Calculated properties

DFT-r2SCAN run on Y₃Ga₃Si₂ (Cmcm) finished: 4d-projected electron count per Y site in the occupied bands = 2.2, barycentre of the filled part of the Y 4d band referenced to the Fermi energy = -2.28 eV, 4s-projected electron count per Ga site in the occupied bands = 1.0, barycentre of the filled part of the Ga 4s band referenced to the Fermi energy = -7.41 eV, 4p-projected electron count per Ga site in the occupied bands = 2.3, barycentre of the filled part of the Ga 4p band referenced to the Fermi energy = -3.34 eV
DFT-r2SCAN run on YCuAuGe2 (I-4m2) finished: 4d-projected electron count per Y site in the occupied bands = 2.1, barycentre of the filled part of the Y 4d band referenced to the Fermi energy = -2.87 eV, 3d-projected electron count per Cu site in the occupied bands = 9.7, barycentre of the filled part of the Cu 3d band referenced to the Fermi energy = -3.37 eV, 5d-projected electron count per Au site in the occupied bands = 9.6, barycentre of the filled part of the Au 5d band referenced to the Fermi energy = -5.82 eV
DFT-r2SCAN run on Cs₄KMg₃F₁₂ (Im3̄m) finished: 5p-projected electron count per Cs site in the occupied bands = 5.9, barycentre of the filled part of the Cs 5p band referenced to the Fermi energy = -4.05 eV, 3p-projected electron count per K site in the occupied bands = 6.0, barycentre of the filled part of the K 3p band referenced to the Fermi energy = -8.89 eV, 2p-projected electron count per F site in the occupied bands = 5.8, barycentre of the filled part of the F 2p band referenced to the Fermi energy = -0.84 eV
DFT-r2SCAN run on Ba₃MgSn₂O₉ (P3̄m1) finished: 5p-projected electron count per Ba site in the occupied bands = 5.9, barycentre of the filled part of the Ba 5p band referenced to the Fermi energy = -10.25 eV, 5s-projected electron count per Sn site in the occupied bands = 0.6, barycentre of the filled part of the Sn 5s band referenced to the Fermi energy = -6.28 eV, 5p-projected electron count per Sn site in the occupied bands = 0.9, barycentre of the filled part of the Sn 5p band referenced to the Fermi energy = -3.59 eV